According to PET-MAD-S 1.6 (machine-learned potential), K2PtF4 [P4/mmm] has a mean atomic volume of 18 Å3/atom.